Bi6As2SbS11 (space group P1, No. 1), large pair separation / r²SCAN (remark: doubtful: it includes the strain energy of another functional's geometry) / interaction energy of the pair (negative for attraction) -1.999 eV
ordered PbS0.2Te0.6Se0.2 (space group Imm2, No. 44) / GFN1-xTB (tight binding) / volume 27.8 Å³ per atom
Ta5GaSi2 (space group Fmmm, No. 69), Zn-on-Ga substitution, sublattice concentration 1/4 / GGA-PBEsol / density of states within about 0.4 eV of the Fermi level 0.315 states/eV per atom
SrRh2Sn2 (space group P4/nmm), (100) surface, 4.5 Å film / r2SCAN+SOC / work function 3.60 eV